Crystal, Symmetry, Case, Theory, Remark, Result
α-quartz SiO2, -, "pair made of a Ga atom occupying a Si lattice site and Li in an interstitial position, charge +1, spin 1/2, about C1 symmetry, nucleus: Si with 4 O at 1.59 to 1.70 Å, 1.7 Å from the atom with the most spin", PBEsol on HSE06 geometries, "HSE06, which gave the structure, may spread the hole too far", atomic spin population (Voronoi partitioning) -0.010 electrons
A-type La2O3, -, "pair made of a F atom occupying an O lattice site and a Ge atom occupying a La lattice site, charge -1, spin 1/2, on the O site with 4 La at a mean 2.39 Å, about C1 symmetry, nucleus: La with 7 O at 2.34 to 3.10 Å, 3.72 Å from the atom with the most spin", HSE06, this charge is never the stable one, atomic spin population (Voronoi partitioning) 0.032 electrons; PAW-sphere p spin population of the atom 0.001 electrons; d-orbital spin population in the atom's PAW sphere 0.007 electrons; atomic f spin population ρf (PAW sphere) 0.003 electrons
GaP, -, "pair made of a N atom occupying a P lattice site and H in an interstitial position, charge 0, spin 1/2, about C3v symmetry, nucleus: P with 4 Ga at 2.35 to 2.36 Å, 5.81 Å from the atom with the most spin, mean of 3 alike", r2SCAN on HSE06 geometries, -, atomic spin population (Voronoi partitioning) 0.020 electrons
o-HfO2, #29, "pair made of a Ta atom occupying a Hf lattice site and H in an interstitial position, charge -3, spin 1/2, about C1 symmetry, nucleus: O with 3 Hf at 2.10 to 2.24 Å and 1 Ta at 2.33 Å, 2.33 Å from the atom with the most spin", r2SCAN on HSE06 geometries, the electron may be partly the host's own, atomic spin population (Voronoi partitioning) 0.038 electrons
GaAs, -, "pair made of a C atom occupying an As lattice site and a vacancy on the As sublattice, charge -1, spin 1/2, about C1 symmetry, nucleus: Ga with 4 As at 2.45 to 2.46 Å, 4.14 Å from the atom with the most spin", DD-PBE0 on HSE06 geometries, this charge is never the stable one, atomic spin population (Voronoi partitioning) 0.027 electrons
AlN, -, "pair made of a Sc atom occupying an Al lattice site and a Ti atom occupying an Al lattice site, charge 0, spin 1/2, about Cs symmetry, nucleus: Ti with 4 N at 1.96 to 2.04 Å, part of the defect and with the most spin", HSE06, -, atomic spin population (Voronoi partitioning) 0.835 electrons; PAW-sphere s spin population of the atom 0.007 electrons; PAW-sphere p spin population of the atom 0.005 electrons; d-orbital spin population in the atom's PAW sphere 0.790 electrons
diamond cubic Si, Fd-3m, "Au on Si's site next to Te on Si's site, charge 0, spin 1/2, about Cs symmetry, nucleus: Si with 4 Si at 2.36 to 2.37 Å, 3.81 Å from the atom with the most spin, mean of 2 alike", DD-PBE0 on HSE06 geometries, -, atomic spin population (Voronoi partitioning) 0.042 electrons
4H-SiC, -, "pair made of a C-on-Si antisite and a F atom occupying a C lattice site, 4H polytype, charge 0, spin 1/2, on the hexagonal site of Si and the quasi-cubic site of C, about Cs symmetry, nucleus: F with 1 Si at 1.62 Å, part of the defect, 2.4 Å from the atom with the most spin", HSE06, -, atomic spin population (Voronoi partitioning) 0.015 electrons; PAW-sphere s spin population of the atom 0.001 electrons; PAW-sphere p spin population of the atom 0.005 electrons
wurtzite GaN, P63mc, "interstitial Rh, charge 0, spin 1/2, about C1 symmetry, nucleus: N with 3 Ga at 1.85 to 2.10 Å and 1 Rh at 1.92 Å, 1.92 Å from the atom with the most spin", r2SCAN on HSE06 geometries, -, atomic spin population (Voronoi partitioning) 0.261 electrons
zinc-blende Si0.5Ge0.5, -, "Mn in an interstitial position, an ordered alloy, charge 0, spin 3/2, about C3v symmetry, nucleus: Ge with 4 Si at 2.40 to 2.48 Å and 1 Mn at 2.77 Å, 2.77 Å from the atom with the most spin, mean of 3 alike", HSE06, the ground state is unsure, atomic spin population (Voronoi partitioning) -0.016 electrons; PAW-sphere s spin population of the atom 0.002 electrons; d-orbital spin population in the atom's PAW sphere -0.001 electrons
InP, -, "pair made of a Cd atom occupying an In lattice site and a Cd atom occupying an In lattice site, charge -1, spin 1/2, about C2v symmetry, nucleus: P with 4 In at 2.56 to 2.57 Å, 8.34 Å from the atom with the most spin, mean of 2 alike", PBEsol on HSE06 geometries, probably depends on the cell's size, atomic spin population (Voronoi partitioning) 0.025 electrons
cassiterite (SnO2), -, "pair made of a Ga atom occupying a Sn lattice site and a Ga atom occupying a Sn lattice site, charge -1, spin 1/2, about Cs symmetry, nucleus: Sn with 6 O at 2.05 to 2.09 Å, 3.76 Å from the atom with the most spin", HSE06, -, atomic spin population (Voronoi partitioning) 0.000 electrons